Simulation summary

Within r²SCAN-D4//ωB97X-D3(BJ), gaseous TiBr2 (name: titanium dibromide) (remark: not checked against measurements; a ground state's spin is unsure) is found to have an adiabatic electron affinity of 1.53 eV and a vertical electron detachment energy of the anion of 1.76 eV.

gaseous C2H5 (name: ethyl radical) was studied in CCSD(T)//ωB97X-D3(BJ) (remark: more diffuse functions might bind the anion more; the ion is at best metastable), where its adiabatic electron affinity equals -0.22 eV.

gaseous SnH3(SiMe3) (name: trihydrido(trimethylsilyl)tin) was studied in ωB97M-V//ωB97X-D3(BJ) (remark: not checked against measurements; the ion is at best metastable), where its adiabatic electron affinity equals -0.43 eV and its vertical electron detachment energy of the anion equals 0.83 eV.

Within ωB97M-V//ωB97X-D3(BJ), gaseous CF3CFCFCF2 (remark: not checked against measurements) is found to have an adiabatic electron affinity of 2.08 eV.

gaseous Zr(OMe)4 (name: tetramethoxozirconium) was studied in ωB97M-V//ωB97X-D3(BJ) (remark: not checked against measurements; the ion is at best metastable), where its adiabatic electron affinity equals -0.54 eV and its vertical electron detachment energy of the anion equals 1.00 eV.

Within CCSD(T)//ωB97X-D3(BJ), gaseous AlH2Et (name: ethyldihydridoaluminium) (remark: not checked against measurements) is found to have an adiabatic electron affinity of 0.24 eV and a vertical electron detachment energy of the anion of 0.88 eV.

Within ωB97M-V//ωB97X-D3(BJ), gaseous BCl2(NHMe) (name: dichloro(methylamino)borane) (remark: not checked against measurements; the ion is at best metastable; a dipole-bound anion wouldn't show in this basis) is found to have an adiabatic electron affinity of -0.72 eV.

gaseous SnMe3(NHtBu) (name: (tert-butylamido)trimethyltin) was studied in B2GP-PLYP-D3(BJ)//ωB97X-D3(BJ) (remark: not checked against measurements; the ion is at best metastable), where its adiabatic electron affinity equals -0.57 eV and its vertical electron detachment energy of the anion equals 0.83 eV.